| compound | symmetry | case | functional | mean atomic volume [Å^3/atom] |
|---|---|---|---|---|
| B2 AlIr | Pm3̄m, no. 221 | - | DFT-LDA | 13.1 |
| ordered Mg₀.₅Cd₀.₂₅Hg₀.₂₅Te | Cm, no. 8 | (010) plane strained biaxially by +2% | PET-OMat-S (machine-learned potential) | 36.3 |